Simulation summary

We ran DFT-HSE06 on Pb3GeSe4 [C2/m] (remark: doubtful: it includes the strain energy of another functional's geometry) and found that its E − E(Pm ordering) is -5.024 meV atom⁻¹.
When monoclinic SbS₂ [C2/m, monoclinic] (+1.5% biaxial strain in the (001) plane) is calculated with r²SCAN+D3(BJ), the elastic strain energy is 3.176 meV atom⁻¹ and the avg. in-plane stress (+ = tension) is 1.447 GPa.